Calculations on the P-vacancy pair (P_Ge–v_Ge) in zinc-blende Si₀.₅Ge₀.₅ in F4̄3m (chemically ordered alloy, total spin moment of 0 μ_B in the +1 charge state and 1 μ_B in the 0 charge state, with the 0 state in a metastable geometry) with HISS (remark: the same atoms are lower as another defect; such barriers missed their lab check, and real ones can be far lower) yield a Marcus-theory energy barrier to electron capture, initial charge +1 of 1.10 eV, a hole capture barrier Eb (classical, CCD, initial charge state q = 0) of 0.02 eV and an Eb (Marcus), hole capture, q = 0 of 0.00 eV. With DD-r²SCAN, we obtain for Pd on Sn's site in rutile SnO2 in P42/mnm (net spin 0 μB at charge 0 and 1 μB at charge -1) (remark: the carrier changes its orbital on the way; such barriers missed their lab check, and real ones can be far lower) a Marcus-theory energy barrier to electron capture, initial charge 0 of 0.02 eV, a hole capture barrier Eb (classical, CCD, initial charge state q = -1) of 1.12 eV and an Eb (Marcus), hole capture, q = -1 of 0.90 eV. With DD-r²SCAN, we obtain for the Si-vacancy pair (Si_Al–v_N) in aluminium nitride (spin magnetic moments of 0 and 1 μB in charge states 0 and -1, respectively) (remark: a lower electronic state was found; such barriers missed their lab check, and real ones can be far lower) a Marcus-theory energy barrier to electron capture, initial charge 0 of 0.10 eV. Calculations on Hf-site Sb (Sb_Hf) in ordered Hf₀.₅Zr₀.₅O₂ in Pc (spin magnetic moments of 0 and 1 μB in charge states +1 and 0, respectively) with DD-r²SCAN (remark: one charge is never the lowest (negative U); such barriers missed their lab check, and real ones can be far lower) yield a Marcus-theory energy barrier to electron capture, initial charge +1 of 0.07 eV. Calculations on C on O's site next to interstitial H in beta-Ga2O3 in C2/m (on the O site with 3 Ga neighbours at a mean 1.91 Å, net spin 0 μB at charge +3 and 1 μB at charge +2, in a metastable form at charge +3) with HSE06 (remark: it has rearranged away from the named sites; one charge is never the lowest (negative U); such barriers missed their lab check, and real ones can be far lower) yield a Marcus-theory energy barrier to electron capture, initial charge +3 of 0.06 eV. Calculations on the Ge-N pair (Ge_Si–Nᵢ) in elemental silicon (spin magnetic moments of 0 and 1 μB in charge states +1 and 0, respectively) with DD-r²SCAN (remark: other motions may carry the capture; such barriers missed their lab check, and real ones can be far lower) yield a Marcus-theory energy barrier to electron capture, initial charge +1 of 0.58 eV. With HISS, we obtain for the B-vacancy pair (B_Si–v_N) in beta-trisilicon tetranitride (3-fold Si-coordinated N site, mean distance 1.73 Å, total magnetic moment 1 μB for q = +1 and 0 μB for q = 0) (remark: one charge is never the lowest (negative U); such barriers missed their lab check, and real ones can be far lower) a Marcus-theory energy barrier to electron capture, initial charge +1 of 1.88 eV, a hole capture barrier Eb (classical, CCD, initial charge state q = 0) of 0.02 eV and an Eb (Marcus), hole capture, q = 0 of 0.02 eV. With r2SCAN, we obtain for Hf-site vanadium in hafnium(IV) silicate in I4₁/amd (spin magnetic moments of 2 and 3 μB in charge states -1 and -2, respectively) (remark: such barriers missed their lab check, and real ones can be far lower) a Marcus-theory energy barrier to electron capture, initial charge -1 of 0.03 eV and an Eb (Marcus), hole capture, q = -2 of 2.33 eV. Calculations on Ge-site Ag (Ag_Ge) in rutile germanium(IV) oxide (spin magnetic moments of 0 and 1 μB in charge states +1 and 0, respectively, metastable in charge state +1) with HISS (remark: such barriers missed their lab check, and real ones can be far lower) yield a Marcus-theory energy barrier to electron capture, initial charge +1 of 2.12 eV, a hole capture barrier Eb (classical, CCD, initial charge state q = 0) of 0.01 eV and an Eb (Marcus), hole capture, q = 0 of 0.00 eV. Calculations on Zr-site Fe (Fe_Zr) in monoclinic zirconium(IV) oxide in P2₁/c (spin magnetic moments of 5 and 4 μB in charge states -1 and -2, respectively) with HISS (remark: the carrier changes its orbital on the way; such barriers missed their lab check, and real ones can be far lower) yield a Marcus-theory energy barrier to electron capture, initial charge -1 of 0.46 eV. With HISS, we obtain for the C-vacancy pair (C_Si–v_O) in low quartz (silicon(IV) oxide) (spin magnetic moments of 0 and 1 μB in charge states +2 and +1, respectively, metastable in charge state +2) (remark: one charge is never the lowest (negative U); the carrier changes its orbital on the way; one vibration describes it poorly; such barriers missed their lab check, and real ones can be far lower) a Marcus-theory energy barrier to electron capture, initial charge +2 of 0.54 eV, a hole capture barrier Eb (classical, CCD, initial charge state q = +1) of 0.31 eV and an Eb (Marcus), hole capture, q = +1 of 0.10 eV. With r2SCAN, we obtain for Al-site Zr (Zr_Al) in α-aluminum(III) oxide (spin magnetic moments of 1 and 2 μB in charge states 0 and -1, respectively) (remark: from an extrapolated curve; such barriers missed their lab check, and real ones can be far lower) a Marcus-theory energy barrier to electron capture, initial charge 0 of 0.06 eV. Calculations on Cu on Ga's site in zinc-blende GaAs in F-43m (net spin 2 μB at charge 0 and 1 μB at charge -1) with DD-r²SCAN (remark: such barriers missed their lab check, and real ones can be far lower) yield an Eb (Marcus), hole capture, q = -1 of 0.16 eV. With DD-r²SCAN, we obtain for a vacancy of C next to interstitial H in C in Fd-3m (net spin 2 μB at charge -1 and 1 μB at charge -2) (remark: such barriers missed their lab check, and real ones can be far lower) a Marcus-theory energy barrier to electron capture, initial charge -1 of 1.30 eV. Calculations on interstitial H in CaF2 in Fm-3m (net spin 0 μB at charge +1 and 1 μB at charge 0) with DD-r²SCAN (remark: one charge is never the lowest (negative U); one vibration describes it poorly; the carrier changes its orbital on the way; from an extrapolated curve; such barriers missed their lab check, and real ones can be far lower) yield a Marcus-theory energy barrier to electron capture, initial charge +1 of 0.27 eV. With HSE06, we obtain for interstitial H (Hᵢ) in rhombohedral lanthanum aluminium oxide in R3̄c (spin magnetic moments of 1 and 0 μB in charge states 0 and -1, respectively) (remark: one charge is never the lowest (negative U); one vibration describes it poorly; such barriers missed their lab check, and real ones can be far lower) a Marcus-theory energy barrier to electron capture, initial charge 0 of 0.04 eV. Calculations on Zn-site Au (Au_Zn) in zinc-blende ZnS (spin magnetic moments of 2 and 1 μB in charge states +1 and 0, respectively) with HISS (remark: such barriers missed their lab check, and real ones can be far lower) yield an Eb (Marcus), hole capture, q = 0 of 0.00 eV. Calculations on a missing Y atom (v_Y) in cubic yttrium sesquioxide (6-fold O-coordinated Y site, mean distance 2.28 Å, total magnetic moment 1 μB for q = 0 and 0 μB for q = -1) with DD-r²SCAN (remark: one charge is never the lowest (negative U); the host also self-traps holes; such barriers missed their lab check, and real ones can be far lower) yield an Eb (Marcus), hole capture, q = -1 of 0.17 eV. Calculations on Li on Ga's site next to Mg on Ga's site in wurtzite GaN in P63mc (net spin 2 μB at charge +1 and 1 μB at charge 0) with HSE06 (remark: the same atoms are lower as another defect; from an extrapolated curve; such barriers missed their lab check, and real ones can be far lower) yield a Marcus-theory energy barrier to electron capture, initial charge +1 of 0.73 eV, a hole capture barrier Eb (classical, CCD, initial charge state q = 0) of 0.04 eV and an Eb (Marcus), hole capture, q = 0 of 0.04 eV. With DD-r²SCAN, we obtain for antisite P on the Ga sublattice (P_Ga) in gallium monophosphide (spin magnetic moments of 0 and 1 μB in charge states 0 and -1, respectively) (remark: such barriers missed their lab check, and real ones can be far lower) a Marcus-theory energy barrier to electron capture, initial charge 0 of 0.01 eV. Calculations on In-site Na (Na_In) in cubic diindium trioxide (6-fold O-coordinated In site, mean distance 2.19 Å, total magnetic moment 1 μB for q = +1 and 0 μB for q = 0) with DD-r²SCAN (remark: the same atoms are lower as another defect; the carrier changes its orbital on the way; the host also self-traps holes; such barriers missed their lab check, and real ones can be far lower) yield an Eb (Marcus), hole capture, q = 0 of 0.00 eV. With r2SCAN, we obtain for the Mg-vacancy pair (Mg_Si–v_Si) in 4H-carborundum (kk configuration on Si sites, total magnetic moment 1 μ_B for q = -1 and 2 μ_B for q = -2, metastable configuration for q = -2) (remark: the same atoms are lower as another defect; may be a broken-symmetry spin state; the spin is unsure; the pair isn't bound at some charges; one vibration describes it poorly; other motions may carry the capture; such barriers missed their lab check, and real ones can be far lower) an Eb (Marcus), hole capture, q = -2 of 0.23 eV. Calculations on Cd-site Os (Os_Cd) in cadmium(II) telluride (spin magnetic moments of 0 and 1 μB in charge states +2 and +1, respectively) with r2SCAN (remark: such barriers missed their lab check, and real ones can be far lower) yield a Marcus-theory energy barrier to electron capture, initial charge +2 of 0.43 eV, a hole capture barrier Eb (classical, CCD, initial charge state q = +1) of 0.02 eV and an Eb (Marcus), hole capture, q = +1 of 0.01 eV. Calculations on Ir on Zn's site in wurtzite ZnO in P63mc (net spin 2 μB at charge +1 and 3 μB at charge 0) with HISS (remark: a lower electronic state was found; one vibration describes it poorly; from an extrapolated curve; such barriers missed their lab check, and real ones can be far lower) yield a Marcus-theory energy barrier to electron capture, initial charge +1 of 0.21 eV, a hole capture barrier Eb (classical, CCD, initial charge state q = 0) of 0.91 eV and an Eb (Marcus), hole capture, q = 0 of 0.07 eV.